Simulation summary

Cu2S (P-3m1, No. 164); HSE06+D3; net moment: 0.00 μB per atom
NiIrO4 (P2/c, No. 13); r2SCAN meta-GGA; net moment: 0.14 μB per atom
NiAs-type FeN (P63/mmc); r2SCAN meta-GGA; net moment: 0.00 μB per atom
NiBe2 (Fd-3m); r2SCAN meta-GGA; net moment: 0.00 μB per atom
ScNb13N (P4/mmm, No. 123); r2SCAN meta-GGA; net moment: 0.00 μB per atom
NbNi2Zn (P63/mmc, No. 194); r2SCAN meta-GGA; net moment: 0.00 μB per atom
epsilon-Cu3Sb (Pmmn); r2SCAN meta-GGA; net moment: 0.00 μB per atom
VWSi4N8 (Pmma, No. 51); r2SCAN meta-GGA; net moment: 0.00 μB per atom
Be3SiP2S2 (P-4m2); r2SCANh; net moment: 0.00 μB per atom
CaAlZr6N8 (R3m, No. 160); r2SCAN meta-GGA; net moment: 0.00 μB per atom
LiCoB4 (Pbam, No. 55); r2SCAN meta-GGA (remark: the magnetic order is undecided); net moment: 0.00 μB per atom
KSnAsTe (P4/mbm, No. 127); r2SCAN+rVV10; net moment: 0.00 μB per atom
CuAsTeSe (P21/c); r2SCAN meta-GGA; net moment: 0.00 μB per atom
LaBiTh2O4 (P4/nmm, No. 129); HSE06 hybrid DFT; net moment: 0.00 μB per atom
LiMgZr4N6 (Pmmm, No. 47); r2SCAN meta-GGA; net moment: 0.00 μB per atom
MgPd3O4 (Pm-3n); HSE06 hybrid DFT; net moment: 0.00 μB per atom
NbV2 (P63/mmc, No. 194); r2SCAN meta-GGA; net moment: 0.00 μB per atom
Ti2VC3 (P63/mmc); DFT (PBEsol); net moment: 0.00 μB per atom
BaReIrB2 (I-4m2, No. 119); r2SCAN meta-GGA; net moment: 0.00 μB per atom
Ga3P3N8 (P-1, No. 2); r2SCAN meta-GGA; net moment: 0.00 μB per atom
Ti3Fe5ZnSn3 (P3m1, No. 156); r2SCAN+rVV10; net moment: 0.00 μB per atom
Ba2HfSi2O8 (P4bm, No. 100); r2SCAN meta-GGA; net moment: 0.00 μB per atom
AcCd2 (P6/mmm, No. 191); r2SCAN meta-GGA (remark: the magnetic order is undecided); net moment: 0.03 μB per atom
Rb3Au3Zn4 (P21/m, No. 11); r2SCAN meta-GGA; net moment: 0.00 μB per atom